Computed values

| crystal | space group | method | remark | heat of formation [eV per atom] |
|---|---|---|---|---|
| Pb5Se6Sr | #12 | DFT (r2SCAN) | - | -0.96 |
| AgLuOSe | #129 | SevenNet-l3i5 (machine-learned potential) | - | -1.94 |
| Al2In5N3Sb4 | #160 | DFT (r2SCAN) | - | 0.13 |
| ordered Cd0.6Mg0.4Se | #44 | DFT-PBEsol | - | -0.82 |
| AlCoCu10 | #189 | MACE-MPA-0 (machine-learned potential) | - | 0.00 |
| ordered EuZnGe0.5Sn0.5 | #187 | DFT (r2SCAN) | doubtful: it relaxed to a cell whose proportions differ from the given one's by over 8% | -0.64 |
| BiS2Sb3Se2Te2 | #8 | PET-MAD-S 1.6 (machine-learned potential) | doubtful: it includes the strain energy of another functional's geometry | -0.27 |
| C4NbTa4 | #87 | OFR2 | doubtful: it includes the strain energy of another functional's geometry | -0.72 |